DFT results

r²SCAN+U predicts that CsCoCl4 (I41/a) has a magnetization M of 0.00 Bohr magnetons per atom.